Computed values

## orthorhombic BaInSn₃ [Cmcm]
r²SCAN results
optical dielectric constant (real part, 633 nm): 0.95
ε_2 at 633 nm: 24

## rhombohedral Zr₂ZnN [R3̄m]
r²SCAN results
size of the Zn NMR quadrupolar coupling C_Q: 31.0 MHz
highest ν_NQR(Zn): 9.30 MHz
V_zz at the N nucleus: -0.56 ×10²¹ V/m²
asymmetry parameter of the electric field gradient at N: 0.00
size of the N NMR quadrupolar coupling C_Q: 0.278 MHz
highest ν_NQR(N): 0.209 MHz